Simulation summary

Compound & System & Theory & Result \\
\hline
B$_2$H$_6$ on Si(110) terminated by one H atom per surface Si atom & coverage 0.80 per nm², intact & r2SCAN+rVV10 & deformation energy of the surface 0.00 eV; deformation energy of the adsorbate 0.00 eV; interaction energy of the deformed adsorbate and surface -0.18 eV; nonlocal dispersion term of the adsorption energy -0.13 eV \\
atomic F adsorbed on bare Co(0001) & coverage 1.19 per nm² & r2SCAN+rVV10 & deformation energy of the surface 0.11 eV; interaction energy of the deformed adsorbate and surface -4.66 eV; nonlocal dispersion term of the adsorption energy -0.09 eV; zero-point energy change on adsorption 0.05 eV; highest harmonic wavenumber of the adsorbate 421 cm-1 \\
CH$_3$ adsorbate on the (0001) surface of α-quartz SiO$_2$ with a geminal silanol coverage of 9.7 per nm² & coverage 0.70 per nm², intact & r2SCAN+rVV10 & deformation energy of the surface 0.00 eV; deformation energy of the adsorbate 0.00 eV; interaction energy of the deformed adsorbate and surface -0.18 eV; nonlocal dispersion term of the adsorption energy -0.09 eV; zero-point energy change on adsorption 0.04 eV; highest harmonic wavenumber of the adsorbate 3290 cm-1 \\
Si(NCO)$_4$ on unpassivated, bare Cu(111) & coverage 1.14 per nm², intact & r2SCAN+rVV10 & deformation energy of the surface 0.00 eV; deformation energy of the adsorbate 0.01 eV; interaction energy of the deformed adsorbate and surface -0.77 eV; nonlocal dispersion term of the adsorption energy -0.56 eV \\